1. Cd3SeTe2 in Imm2, +0.75% biaxial strain in the (001) plane: PBE volume per atom 34.4 Å³ per atom
2. MgCdZn4O6 in Cm, monoclinic, under uniaxial strain of -0.8% in the [010] direction: PBE m_h* (harmonic average over directions) 0.496 m0, elastic strain energy 0.250 meV per atom, uniaxial stress σ (positive in tension) -0.884 GPa